DFT results

1. CrNbO4 [I4_1md]: r2SCAN net spin moment 0.00 μ_B/atom